Computed values

compound & space group & system & theory & result \\
\hline
Ra2Pt2Hg & Immm, orthorhombic & - & r2SCAN & volume per atom 28.9 A^3/atom \\
AgPH2Se2 & C2/m, monoclinic & - & rev-vdW-DF2 & mass density 4.46 g/cm^3; energy relative to competing phases 7 meV/atom \\
CaTiO2 & P-6m2, hexagonal & - & r2SCAN & volume per atom 11.1 A^3/atom \\
NbBe2B2 & I4/mmm, tetragonal & compare: mixture & RPBE against the same mixture & energy above the competing-phase mixture (RPBE) 15 meV/atom \\